Simulation summary

| crystal | system | functional | remark | result |
|---|---|---|---|---|
| InGaZnO₄ in a low-density amorphous state at 5.24 g/cm³ | H atom (neighbours Zn at 1.62 Å (which has 4 O), In at 2.23 Å (4 O); nearest O at 2.76 and 2.97 Å) at an O vacancy holding one H (charge 0; as H on metal; the missing O was bonded to 1 In, 1 Ga and 1 Zn; nearest metals Zn at 1.9 Å, In at 2.3 Å, Ga at 3.2 Å, In at 3.7 Å and In at 3.8 Å) | r2SCAN meta-GGA | a learned potential made the glass; it may ionize in a larger cell; this form is never the stable one in HSE06 | Ns↑ − Ns↓ in the atom's PAW sphere 0.007 electrons |
| amorphous GaZnO_x (Ga/Zn = 2/1) | Ga atom (neighbours O at 1.79, 1.82, 1.86 and 1.88 Å; nearest metal Ga at 3.10 Å; 4.55 Å from the defect) at an O vacancy (charge +1; the missing O was bonded to 2 Ga and 2 Zn; nearest metals Ga at 1.8 Å, Zn at 2.1 Å, Ga at 2.4 Å, Zn at 2.5 Å and Ga at 3.4 Å) | LAK on r2SCAN geometries | a learned potential made the glass; this form is never the stable one in HSE06 | Ns↑ − Ns↓ in the atom's PAW sphere 0.003 electrons; p spin population ρp inside the atom's PAW sphere 0.004 electrons; l = 2 spin population in the atom's PAW augmentation sphere 0.001 electrons |